Simulation summary

H interstitial in amorphous Ga-Zn-O (Ga:Zn = 1:1), 162-atom cell, configuration 3
functional: DFT (r2SCAN)
remark: a learned potential made the glass; not checked against measurements
mean relative energy of all O-site configurations vs. the lowest-energy structure found, charge +1: 0.92 eV
standard deviation of the energy over all O sites, charge +1: 0.41 eV

H_i in amorphous InGaZnO4, 168-atom cell, configuration 6
functional: DFT (r2SCAN)
remark: a learned potential made the glass; not checked against measurements
mean relative energy of all O-site configurations vs. the lowest-energy structure found, charge +1: 0.91 eV
standard deviation of the energy over all O sites, charge +1: 0.44 eV

H interstitial in amorphous In-Ga-Zn-O (In:Ga:Zn = 1:3:2), 168-atom cell, configuration 3
functional: DFT (r2SCAN)
remark: a learned potential made the glass; not checked against measurements
mean relative energy of all O-site configurations vs. the lowest-energy structure found, charge +1: 1.17 eV
standard deviation of the energy over all O sites, charge +1: 0.34 eV

oxygen vacancy in amorphous In–Ga–Zn–O (In:Ga:Zn = 4:2:3), 168-atom cell, configuration 2
functional: DFT (r2SCAN)
remark: a learned potential made the glass; not checked against measurements
all-O-site mean energy relative to the global minimum found, q = +2, each site only locally optimized: 1.51 eV
σ_E over all O sites (q = +2, each only locally relaxed): 0.63 eV

H interstitial in amorphous In-Zn-O (In:Zn = 2:1), 168-atom cell, configuration 3
functional: DFT (r2SCAN)
remark: a learned potential made the glass; not checked against measurements
mean relative energy of all O-site configurations vs. the lowest-energy structure found, charge +1: 1.08 eV
standard deviation of the energy over all O sites, charge +1: 0.38 eV

H interstitial in amorphous In-Ga-Zn-O (In:Ga:Zn = 3:1:1), 168-atom cell, configuration 6
functional: DFT (r2SCAN)
remark: a learned potential made the glass; not checked against measurements
mean relative energy of all O-site configurations vs. the lowest-energy structure found, charge +1: 0.93 eV
standard deviation of the energy over all O sites, charge +1: 0.40 eV

H interstitial in amorphous Ga-Zn-O (Ga:Zn = 2:1), 168-atom cell, configuration 1
functional: DFT (r2SCAN)
remark: a learned potential made the glass; not checked against measurements
mean relative energy of all O-site configurations vs. the lowest-energy structure found, charge +1: 0.73 eV
standard deviation of the energy over all O sites, charge +1: 0.42 eV

oxygen vacancy in amorphous In–Ga–Zn–O (In:Ga:Zn = 2:1:3), 162-atom cell, configuration 7
functional: DFT (r2SCAN)
remark: a learned potential made the glass; not checked against measurements
all-O-site mean energy relative to the global minimum found, q = +2, each site only locally optimized: 1.52 eV
σ_E over all O sites (q = +2, each only locally relaxed): 0.67 eV

oxygen vacancy (V_O) in a-Ga2O3, 180-atom cell, configuration 4
functional: DFT (r2SCAN)
remark: a learned potential made the glass; not checked against measurements
all-O-site mean energy relative to the global minimum found, q = +2, each site only locally optimized: 1.69 eV
σ_E over all O sites (q = +2, each only locally relaxed): 0.91 eV

H interstitial in amorphous In-Ga-Zn-O (In:Ga:Zn = 3:1:2), 168-atom cell, configuration 2
functional: DFT (r2SCAN)
remark: a learned potential made the glass; not checked against measurements
mean relative energy of all O-site configurations vs. the lowest-energy structure found, charge +1: 1.05 eV
standard deviation of the energy over all O sites, charge +1: 0.41 eV

interstitial H in amorphous In-Ga-Zn oxide (In:Ga:Zn = 1:4:1), 174-atom sample no. 3
functional: DFT (r2SCAN)
remark: a learned potential made the glass; not checked against measurements
mean relative energy of all O-site configurations vs. the lowest-energy structure found, charge +1: 0.77 eV
standard deviation of the energy over all O sites, charge +1: 0.31 eV